formula	space group	functional	plasma energy of the free electrons [eV]
Cu2Sn	P4/nmm	r2SCAN, from the optical spectrum	8.09